Computed values

| Compound | System | Functional | Remark | Molecular ΔE_ads (negative for binding) [eV] |
|---|---|---|---|---|
| clean Ru(0001) surface | (cyclopentadienyl)tris(dimethylamido)hafnium adsorbed on a full inhibitor layer of butylphosphonic acid (bound by BuPO3H2 → PC4H10O3* + ½ H2; 5.7 per nm²), 1.57 nm² cell | optB88-vdW//r2SCAN+rVV10 | not checked against measurements; the reference layer relaxed to a lower form | -0.87 |
| Cu(100), with half a layer of Cl in fourfold hollows (c(2×2)) | (dimethylamino)trimethylsilane adsorbed, 1.01 nm² cell | r2SCAN+rVV10 | not checked against measurements | -0.58 |
| bare W(110) | 1,2-ethanedithiol adsorbed, 1.13 nm² cell | rev-vdW-DF2//r2SCAN+rVV10 | this method missed its lab check on desorption | -2.73 |
| methylated amorphous SiO2 (a model of SiOCH), with 2.8 Si-CH3 and 1.4 OH per nm² | triisobutylaluminium adsorbed, 1.45 nm² cell | HSE06-D3(BJ)//r2SCAN+rVV10 | not checked against measurements; crowded by its periodic images; one patch of a glass that a learned potential made; the slab may have a lower form | -1.40 |